Computed values

B2GP-PLYP-D3(BJ)//ωB97X-D3(BJ) run on gas-phase ion-pair formation e⁻ + Cu(OH)(dmap) → Cu(OH)⁻ + dmap⁺ (rearranged) + e⁻, dmap: 1-dimethylamino-2-propoxo (remark: not checked against measurements) finished: minimum energy thermochemically required for the reaction at 0 K = 6.59 eV
B2GP-PLYP-D3(BJ)//ωB97X-D3(BJ) run on gas-phase dissociative electron attachment e⁻ + ZnH(NMe2) → Zn(NMe2) + H⁻ (remark: not checked against measurements) finished: minimum energy thermochemically required for the reaction at 0 K = 2.88 eV